Ge$_{0.26}$Si$_{0.1}$As$_{0.18}$S$_{0.46}$ glass
functional: DFT-HSE06
remark: a learned potential made the glass
calculated band gap excluding tail states: 2.176 eV